Computed values

We ran HSE06 on Ta3Ru [Fm-3m] (remark: doubtful: it includes the strain energy of another functional's geometry) and found that its E_form is -0.29 eV/atom.
We ran PBEsol on PoGa2S4 [I4/m] and found that its static dielectric constant κ is 13.5.
When RuPt3 [Cmmm] is calculated with BEEF-vdW, the near-Fermi-level density of states (DOS, window half-width ≈ 0.2 eV) is 1.666 states/eV per atom and the Fermi-surface average of vF is 2.899 10⁵ m/s.
We ran PBEsol on Ir6Cu3MgZn2 [Cmm2] (remark: doubtful: it relaxed to a cell whose proportions differ from the given one's by over 8%) and found that its bulk elastic modulus is 199 GPa.